Calculations on ordered PrMn2Si1.5Ge0.5 (Amm2, #38) with DFT-HSE06 (remark: doubtful: it includes the strain energy of another functional's geometry) yield an energy relative to the composition-weighted average of PrMn2Si2 and PrMn2Ge2 in their I4/mmm forms of 2.515 meV atom⁻¹.